K8Te3Se (Pm-3m) was studied in PBEsol, where its formation enthalpy equals -1.01 eV per atom.